Computed values

When the (110) surface of Ti<sub>2</sub>Ni intermetallic (Fd-3m) is calculated with r2SCAN, the energy of adsorption of H<sub>2</sub>O (r²SCAN meta-GGA) is -1.17 eV, the energy of adsorption of NH<sub>3</sub> (r²SCAN meta-GGA) is -1.35 eV and the H<sub>2</sub>O adsorption energy minus NH<sub>3</sub> adsorption energy with the r2SCAN meta-GGA functional is 0.179 eV. We ran r2SCAN on the terbium copper silicide TbCuSi<sub>2</sub> (Cmcm) and found that its energy of adsorption of H<sub>2</sub>O (r²SCAN meta-GGA) is -0.87 eV, its energy of adsorption of NH<sub>3</sub> (r²SCAN meta-GGA) is -1.09 eV and its H<sub>2</sub>O adsorption energy minus NH<sub>3</sub> adsorption energy with the r2SCAN meta-GGA functional is 0.221 eV. When the (0001) surface of Gd2FeNi (P63/mmc) (slab: large) is calculated with r2SCAN, the energy of adsorption of H<sub>2</sub>O (r²SCAN meta-GGA) is -0.84 eV, the energy of adsorption of NH<sub>3</sub> (r²SCAN meta-GGA) is -0.70 eV and the H<sub>2</sub>O adsorption energy minus NH<sub>3</sub> adsorption energy with the r2SCAN meta-GGA functional is -0.139 eV. We ran r2SCAN on the (105) surface of uranium iridium germanide UIrGe<sub>2</sub> (Immm) and found that its energy of adsorption of H<sub>2</sub>O (r²SCAN meta-GGA) is -0.84 eV, its energy of adsorption of NH<sub>3</sub> (r²SCAN meta-GGA) is -1.13 eV and its H<sub>2</sub>O adsorption energy minus NH<sub>3</sub> adsorption energy with the r2SCAN meta-GGA functional is 0.286 eV. We ran r2SCAN on the (102) surface of stannite-type Cu<sub>2</sub>MgSnS<sub>4</sub> and found that its energy of adsorption of H<sub>2</sub>O (r²SCAN meta-GGA) is -1.35 eV. When the (115) surface of Co<sub>7</sub>Ni<sub>3</sub> intermetallic (Amm2) is calculated with r2SCAN, the energy of adsorption of H<sub>2</sub>O (r²SCAN meta-GGA) is -0.41 eV, the energy of adsorption of NH<sub>3</sub> (r²SCAN meta-GGA) is -0.73 eV and the H<sub>2</sub>O adsorption energy minus NH<sub>3</sub> adsorption energy with the r2SCAN meta-GGA functional is 0.32 eV. We ran r2SCAN on the (001) surface of TaCu3 (Pmmn) (slab: large) and found that its energy of adsorption of H<sub>2</sub>O (r²SCAN meta-GGA) is -0.70 eV, its energy of adsorption of NH<sub>3</sub> (r²SCAN meta-GGA) is -1.05 eV and its H<sub>2</sub>O adsorption energy minus NH<sub>3</sub> adsorption energy with the r2SCAN meta-GGA functional is 0.35 eV. We ran r2SCAN on the (131) surface of LaIr2P (Cmcm) (slab: large) and found that its energy of adsorption of H<sub>2</sub>O (r²SCAN meta-GGA) is -0.86 eV, its energy of adsorption of NH<sub>3</sub> (r²SCAN meta-GGA) is -0.92 eV and its H<sub>2</sub>O adsorption energy minus NH<sub>3</sub> adsorption energy with the r2SCAN meta-GGA functional is 0.062 eV. When TiW<sub>3</sub> intermetallic (Immm) is calculated with r2SCAN, the energy of adsorption of H<sub>2</sub>O (r²SCAN meta-GGA) is -0.70 eV, the energy of adsorption of NH<sub>3</sub> (r²SCAN meta-GGA) is -1.04 eV and the H<sub>2</sub>O adsorption energy minus NH<sub>3</sub> adsorption energy with the r2SCAN meta-GGA functional is 0.341 eV. We ran r2SCAN on the (0001) surface of TcRu<sub>3</sub> intermetallic (P6<sub>3</sub>/mmc) and found that its energy of adsorption of H<sub>2</sub>O (r²SCAN meta-GGA) is -0.64 eV, its energy of adsorption of NH<sub>3</sub> (r²SCAN meta-GGA) is -1.10 eV and its H<sub>2</sub>O adsorption energy minus NH<sub>3</sub> adsorption energy with the r2SCAN meta-GGA functional is 0.455 eV. We ran r2SCAN on the (010) surface of MoAlB MAB phase (Cmcm) and found that its energy of adsorption of H<sub>2</sub>O (r²SCAN meta-GGA) is -0.78 eV, its energy of adsorption of NH<sub>3</sub> (r²SCAN meta-GGA) is -1.16 eV and its H<sub>2</sub>O adsorption energy minus NH<sub>3</sub> adsorption energy with the r2SCAN meta-GGA functional is 0.376 eV. When the (110) surface of scandium ruthenium aluminum silicide Sc<sub>2</sub>Ru<sub>5</sub>AlSi<sub>2</sub> (P4/mbm) is calculated with r2SCAN, the energy of adsorption of H<sub>2</sub>O (r²SCAN meta-GGA) is -1.05 eV, the energy of adsorption of NH<sub>3</sub> (r²SCAN meta-GGA) is -1.17 eV and the H<sub>2</sub>O adsorption energy minus NH<sub>3</sub> adsorption energy with the r2SCAN meta-GGA functional is 0.118 eV. When the (0001) surface of WRu<sub>3</sub> intermetallic (P6<sub>3</sub>/mmc) (slab: large) is calculated with r2SCAN, the energy of adsorption of H<sub>2</sub>O (r²SCAN meta-GGA) is -0.65 eV, the energy of adsorption of NH<sub>3</sub> (r²SCAN meta-GGA) is -1.05 eV and the H<sub>2</sub>O adsorption energy minus NH<sub>3</sub> adsorption energy with the r2SCAN meta-GGA functional is 0.40 eV. We ran r2SCAN on the (112) facet of Ga2Cu2Sm (#129) and found that its energy of adsorption of H<sub>2</sub>O (r²SCAN meta-GGA) is -0.94 eV, its energy of adsorption of NH<sub>3</sub> (r²SCAN meta-GGA) is -1.08 eV and its H<sub>2</sub>O adsorption energy minus NH<sub>3</sub> adsorption energy with the r2SCAN meta-GGA functional is 0.137 eV.